Calculations on Ti2TaC2 (C2/m) with r²SCAN yield a V/N of 12.3 Å³/atom. Calculations on TlCrSe2 (R-3m, #166) with r²SCAN yield a V/N of 23.6 Å³/atom. Calculations on Li10Tl2S7 (P3m1, #156) with r²SCAN+rVV10 yield a ρ of 3.39 g cm⁻³, a ΔE vs. competing phases of 37 meV/atom and an atomisation energy per atom of 3.46 eV per atom. Calculations on Au4IrO4 (C2/m, #12) with r²SCAN yield a net magnetic moment μ of 0.00 Bohr magnetons per atom.